Computed values

Zr3Co8Ni in No. 8, neutral zirconium-on-cobalt antisite (site 1 of 4), periodic cell with 36 atoms by r²SCAN → average displacement of first-nearest-neighbor atoms away from the defect site 0.111 Å, maximum change in position of a host atom 0.188 Å
CaIn2PbBr6 in No. 146, neutral indium vacancy defect (site 1 of 2), periodic cell with 30 atoms by r²SCAN → average displacement of first-nearest-neighbor atoms away from the defect site -0.006 Å, maximum change in position of a host atom 0.601 Å
Au3Ag7Sn in No. 156, neutral silver vacancy defect (next to 7 Ag, 2 Au and 2 Sn), periodic cell with 33 atoms by r²SCAN → average displacement of first-nearest-neighbor atoms away from the defect site -0.038 Å, maximum change in position of a host atom 0.110 Å
HfSnPt2Se8 in C2/m, neutral Se vacancy (site 1 of 4), 24-atom cell by r²SCAN+rVV10 → average displacement of first-nearest-neighbor atoms away from the defect site 0.079 Å, maximum change in position of a host atom 0.088 Å
HfTiSi2O8 in No. 21, neutral oxygen vacancy defect (site 2 of 3), periodic cell with 48 atoms by HSE → average displacement of first-nearest-neighbor atoms away from the defect site -0.076 Å, maximum change in position of a host atom 0.127 Å
HgZn2STe2 in P3m1, neutral Hg vacancy, 24-atom cell by r²SCAN → average displacement of first-nearest-neighbor atoms away from the defect site -0.308 Å, maximum change in position of a host atom 0.383 Å
MgFeAlO4 in No. 74, neutral aluminum-on-magnesium antisite, periodic cell with 28 atoms by r²SCAN → average displacement of first-nearest-neighbor atoms away from the defect site -0.116 Å, maximum change in position of a host atom 0.123 Å
CoNi3Al2 in No. 99, neutral cobalt vacancy defect, periodic cell with 24 atoms by GGA-PBEsol → average displacement of first-nearest-neighbor atoms away from the defect site -0.110 Å, maximum change in position of a host atom 0.229 Å
Cr8Ru in I4/mmm, neutral Cr vacancy (8-fold site), 27-atom cell by r²SCAN → average displacement of first-nearest-neighbor atoms away from the defect site 0.006 Å, maximum change in position of a host atom 0.026 Å
Cs2AuCdO in No. 2, neutral cesium vacancy defect (3-fold site), periodic cell with 30 atoms by r²SCAN → average displacement of first-nearest-neighbor atoms away from the defect site 0.182 Å, maximum change in position of a host atom 1.442 Å
NbPt9Zn2 in No. 123, neutral platinum vacancy defect (site 3 of 4), periodic cell with 24 atoms by r²SCAN → average displacement of first-nearest-neighbor atoms away from the defect site -0.025 Å, maximum change in position of a host atom 0.054 Å
portlandite (CaH2O2), neutral hydrogen vacancy defect, periodic cell with 70 atoms by r²SCAN → average displacement of first-nearest-neighbor atoms away from the defect site 0.036 Å, maximum change in position of a host atom 0.196 Å
In4Al2P5Sb in No. 1, neutral indium vacancy defect (site 3 of 4), periodic cell with 48 atoms by r²SCAN → average displacement of first-nearest-neighbor atoms away from the defect site -0.199 Å, maximum change in position of a host atom 0.327 Å
Mo2CrPtN in P4/mmm, neutral Cr-on-Mo antisite, 30-atom cell by r²SCAN (remark: doubtful) → average displacement of first-nearest-neighbor atoms away from the defect site -0.074 Å, maximum change in position of a host atom 0.074 Å
CuInGa4O8 in No. 216, neutral oxygen vacancy defect (next to 3 Ga and 1 In), periodic cell with 28 atoms by r²SCAN → average displacement of first-nearest-neighbor atoms away from the defect site -0.047 Å, maximum change in position of a host atom 0.450 Å
Hf3IrAu2Al3 in No. 157, neutral gold vacancy defect, periodic cell with 27 atoms by r²SCAN → average displacement of first-nearest-neighbor atoms away from the defect site 0.008 Å, maximum change in position of a host atom 0.054 Å
Hf4Se5Te3 in No. 6, neutral hafnium vacancy defect (next to 3 Se and 3 Te), periodic cell with 24 atoms by r²SCAN+D3(BJ) → average displacement of first-nearest-neighbor atoms away from the defect site -0.085 Å, maximum change in position of a host atom 0.442 Å
MgCd2ZnO4 in Cm, neutral Zn vacancy (site 1 of 2), 32-atom cell by r²SCAN → average displacement of first-nearest-neighbor atoms away from the defect site 0.451 Å, maximum change in position of a host atom 0.726 Å
Zr6VSb2 in No. 157, neutral zirconium vacancy defect (11-fold site), periodic cell with 27 atoms by r²SCAN → average displacement of first-nearest-neighbor atoms away from the defect site -0.033 Å, maximum change in position of a host atom 0.299 Å
ZrTi3Sb2P2 in P3m1, neutral Ti vacancy (site 2 of 3), 32-atom cell by r²SCAN → average displacement of first-nearest-neighbor atoms away from the defect site -0.023 Å, maximum change in position of a host atom 0.051 Å
Ba2PdCuAl6 in No. 166, neutral aluminum-on-copper antisite, periodic cell with 40 atoms by r²SCAN → average displacement of first-nearest-neighbor atoms away from the defect site 0.103 Å, maximum change in position of a host atom 0.131 Å
CrPd12Bi3 in No. 123, neutral palladium vacancy defect (site 1 of 5), periodic cell with 32 atoms by r²SCAN → average displacement of first-nearest-neighbor atoms away from the defect site -0.074 Å, maximum change in position of a host atom 0.117 Å
La2GaAl7 in No. 115, neutral lanthanum vacancy defect, periodic cell with 30 atoms by r²SCAN → average displacement of first-nearest-neighbor atoms away from the defect site -0.015 Å, maximum change in position of a host atom 0.066 Å
MgTi2Pd4Zn in No. 166, neutral palladium vacancy defect (8-fold site), periodic cell with 32 atoms by r²SCAN → average displacement of first-nearest-neighbor atoms away from the defect site -0.061 Å, maximum change in position of a host atom 0.124 Å